DFT results

tetragonal RbLaMo$_2$O$_8$ (rubidium lanthanum molybdenum oxide) (P4/nnc), neutral Mo vacancy defect ($\mathrm{Vac_{Mo}}$), 24-atom supercell, elemental reference states | HSE06 hybrid DFT | formation energy E$_f$: 11.48 eV
trigonal intermetallic HfCu$_8$In$_3$ (P3m1), neutral Cu vacancy defect ($\mathrm{Vac_{Cu}}$) (site 1 of 4), 36-atom supercell, elemental reference states | HSE06 hybrid DFT (remark: doubtful: it includes the strain energy of another functional's geometry) | formation energy E$_f$: 1.05 eV
Ti4WIn3 (P4/mmm), neutral W-on-Ti antisite (12-fold site), 32-atom cell, from the pure elements | r²SCAN+SOC (remark: doubtful: it includes the strain energy of another functional's geometry) | formation energy E$_f$: 2.24 eV
tetragonal Co$_5$Se$_8$ (cobalt selenide) (I-4m2), neutral O at an interstitial site ($\mathrm{O_{i}}$), supercell of 26 atoms, under cobalt-rich conditions | r²SCAN+rVV10 (remark: doubtful: it includes the strain energy of another functional's geometry) | formation energy E$_f$: 0.08 eV